clean Si0.75Ge0.25(001)-2×1, band of the bend of SiH bonded to Ge and two Si (2 modes per cell) at the reacting site after the step Si2H6(g) → Si2H5* + H* (at the two atoms of one dimer (bare Si and bare Si)), in-plane cell area of 2.4 nm²; GGA-PBEsol (remark: the product may have lower forms); intensity-weighted average harmonic wavenumber 579 1/cm
the reaction SiCl2I2* → SiClI2* + Cl* on Si-terminated TaSi2(10-12); harmonic transition-state theory on r²SCAN+rVV10//rev-vdW-DF2 (remark: the same calculation in rev-vdW-DF2 missed its lab check on barriers); decadic logarithm of the forward rate coefficient in s⁻¹ at 200 °C 7.9; decadic logarithm of the forward rate coefficient in s⁻¹ at 300 °C 8.7; decadic logarithm of the forward rate coefficient in s⁻¹ at 400 °C 9.2; common logarithm of the rate constant of the back reaction in s⁻¹ per site, at 300 °C and unit coverages -3.6; common logarithm of the reaction probability per molecule striking the surface from the gas at 300 °C -3.9
the aqueous cleavage of the Si-N bond of Si(NH2)2F-NH2 (a cluster model of silicon nitride) by water, 3 further explicit waters, in pure water, an alternative to the lowest path found, associative path; r²SCAN-D4/SMD//B3LYP-D4 (remark: this method missed its lab check; ωB97M-V's Si-N barriers are far below those from measured etch rates); maximum Gibbs energy rise from the reactants or any minimum to a later transition state at 25 °C 44.6 kJ/mol
CoSi(100) slab with one Al atom substituted at the Co site 0.1 Å below its Co/Si-terminated surface; RPBE on rescaled rev-vdW-DF2 geometries (remark: the same calculation in rev-vdW-DF2 missed its lab check on pure metals); segregation energy relative to the equivalent site 4.3 Å below the surface (negative if this site is favored) -1.13 eV
aqueous complex formation ([Cu(H2O)6]^2+ + C5H5N = [Cu(C5H5N)(H2O)4]^2+ + 2 H2O), ligand, in any protonation state: pyridine; ωB97M-V/SMD//B3LYP-D4 with no outer waters (remark: this method missed its lab check; the method's mean absolute error on like measurements is 8.1 log units); log10 K_assoc at T = 25 °C 4.3; standard-state reaction Gibbs free energy (25 °C) -24.5 kJ/mol
CoCl2(10-14), reaction Co(Me2amd)* + Cl* + H(Me2amd)(g) → Co(Me2amd)2* + HCl(g) (Me2amd = N,N'-dimethylacetamidinate) at a top Co atom (originally bonded to 5 Cl), 1.49 nm² cell; rev-vdW-DF2//r²SCAN+rVV10 (remark: not checked against measurements; another spin state is close in energy; its electronic state is in doubt); ligand-uptake reaction energy 0.35 eV
pseudomorphic Ir overlayer on Zr(0001); RPBE (remark: the same calculation in r2SCAN+rVV10 missed its lab check on wetting; the slab's magnetism may be an artefact); energy cost per film atom of growing monolayer 1 from strain-free bulk metal (negative when wetting is favoured) -0.39 eV; differential formation energy per atom of monolayer 2 (reference: unstrained bulk metal) 1.79 eV; differential formation energy per atom of monolayer 3 (reference: unstrained bulk metal) 0.61 eV; excess surface energy of the monolayer-covered substrate over the bare substrate, bulk-metal reference -0.69 J/m²; monolayer binding energy per adatom, relative to atoms in vacuum, for the first ML (> 0 if bound) 6.92 eV; energy per atom for the first ML to go subsurface, under the outermost substrate layer -0.43 eV
HfNi3 (space group P63/mmc), at the r2SCAN equilibrium geometry; PBEsol + Boltzmann transport with a constant mean free path (remark: not checked against measurements); transverse Lorentz-force magnetoresistance Δρ/ρ (mean over three axes, B × MFP = 100 T nm) 1.4 %; transverse Lorentz-force magnetoresistance Δρ/ρ (mean over three axes, B × MFP = 1000 T nm) 52 %; longitudinal orbital magnetoresistance Δρ/ρ at Bℓ = 100 T nm, averaged over three axes 0.41 %; longitudinal orbital magnetoresistance Δρ/ρ at Bℓ = 1000 T nm, averaged over three axes 8.9 %